Pb3 S1 Te2 [Cmmm, orthorhombic] by PW91 (remark: doubtful: it includes the strain energy of another functional's geometry) → ΔE relative to the I4/mmm configuration 14.84 meV atom⁻¹
Co2 Ni1 Si6 [Cmcm, orthorhombic] by GFN1-xTB (tight binding) → ΔE relative to the I4/mmm configuration -1.751 meV atom⁻¹
ordered Ta$_{0.75}$Nb$_{0.25}$C [P2/c, monoclinic] by r²SCAN (remark: doubtful: it includes the strain energy of another functional's geometry) → ΔE relative to the I4/mmm configuration -1.005 meV atom⁻¹
Al6 Cu2 Ru1 [Cmmm, orthorhombic] by GGA-PBE (remark: doubtful: it includes the strain energy of another functional's geometry) → ΔE relative to the I4/mmm configuration -2.582 meV atom⁻¹
Co1 Ni2 Si6 [Cmmm, orthorhombic] by GFN1-xTB (tight binding) → ΔE relative to the I4/mmm configuration -0.825 meV atom⁻¹
Pb3 S2 Te1 [Cmmm, orthorhombic] by LDA → ΔE relative to the I4/mmm configuration 6.249 meV atom⁻¹
Ni2 Pt1 [Cmcm, orthorhombic] by MACE-MPA-0 (machine-learned potential) → ΔE relative to the I4/mmm configuration -33.63 meV atom⁻¹
AgZr2 [Cmcm] by EAM (force field) (remark: doubtful: it relaxed to a cell whose proportions differ from the given one's by over 8%) → ΔE relative to the I4/mmm configuration -0.324 meV atom⁻¹
Hf2 N3 Nb1 [Cmmm, orthorhombic] by PET-OMAD-S (machine-learned potential) → ΔE relative to the I4/mmm configuration 5.369 meV atom⁻¹
Sn3SSe2 [Cmmm] by GGA-PBEsol → ΔE relative to the I4/mmm configuration 1.597 meV atom⁻¹
In1 N4 Sc2 Y1 [I$\bar{4}$m2, tetragonal] by GGA-PBEsol → ΔE relative to the I4/mmm configuration -22.06 meV atom⁻¹
Hf3CN2 [Cmcm] by WC (remark: doubtful: it includes the strain energy of another functional's geometry) → ΔE relative to the I4/mmm configuration -4.841 meV atom⁻¹